compound  symmetry  case  method  result  measured
O2Zr  Pca21  niobium incorporated on the zirconium sublattice (Nb_Zr)  the study of a defect in HSE06 (with r²SCAN's lattice and size correction)  defect acceptor charge transition level (CTL) relative to E_V from the HSE06 hybrid functional 4.25 eV; depth of the deepest CTL from the closest band edge (HSE06 hybrid functional) 1.81 eV; dopant donor level below the CBM (HSE06) 1.81 eV  -
PuRu3Ta2  P4/mmm  -  r2SCAN  density ρ 14.56 g cm⁻³; energy above the convex hull of competing phases -23 meV per atom; cohesive energy of the solid 6.74 eV atom⁻¹; electronic density of states at the Fermi level N(E_F) 0.42 per eV per atom  -
La36O72SW5  P-1  -  r2SCAN  average volume per atom 15.9 A^3/atom  -
Co4Ga5Mn  P4/mmm  -  r2SCAN  elastic shear modulus 76 GPa; modulus of elasticity 196 GPa  -
O12SnV4  C2  germanium incorporated on the vanadium sublattice (Ge_V)  the study of a defect (r²SCAN, against HSE06's band edges, with one trapped carrier's self-interaction removed)  E_f(defect) at E_F = (E_V + E_C)/2 for the most favorable chemical potentials 1.49 eV  -
Y10RhAl3  P63/mmc  -  r2SCAN  formation energy E_f of the most favorable swap defect between two different elements 0.73 eV  -
AuMg2Pd3  P21/m  -  r²SCAN+rVV10  density ρ 10.07 g cm⁻³; energy above the convex hull of competing phases 11 meV per atom; cohesive energy of the solid 4.04 eV atom⁻¹; electronic density of states at the Fermi level N(E_F) 0.37 per eV per atom  -
GeNa3Te3  P21/c  -  r²SCAN+rVV10  density ρ 4.00 g cm⁻³; energy above the convex hull of competing phases 11 meV per atom; cohesive energy of the solid 2.92 eV atom⁻¹  GeNa3Te3 (monoclinic): density = 3.91 g/cm³ (X-ray density)
C5H9ON  P21/c  -  r²SCAN+rVV10  average volume per atom 7.9 A^3/atom  -
IrMnZr  Cmcm  -  r2SCAN  elastic shear modulus 84 GPa; modulus of elasticity 216 GPa  -
ilmenite CdO3Sn  -  neutral cadmium vacancy (V_Cd), Cd-rich chemical potentials  r2SCAN  E_f 6.53 eV  -
La3Mg4Sn4  Immm  -  PBEsol  average volume per atom 26.3 A^3/atom  -
Sr2Ca(BO3)2  C2/m  -  HSE06  calculated lowest direct bandgap 5.66 eV; calculated band gap with SOC 5.66 eV; density ρ 3.99 g cm⁻³; energy above the convex hull of competing phases 10 meV per atom  -
Co4Fe  I4/m  (210) face  r2SCAN  electron work function 4.60 eV  -
Al5NiY  P4/mmm  -  r2SCAN  density ρ 3.91 g cm⁻³; energy above the convex hull of competing phases 42 meV per atom; cohesive energy of the solid 4.30 eV atom⁻¹; electronic density of states at the Fermi level N(E_F) 0.29 per eV per atom  -
Cd3BeS4  Pmn21  carriers: holes  HSE06 with spin-orbit coupling where it matters, at 300 K  HSE06 hole DOS mass 0.95 m_e  -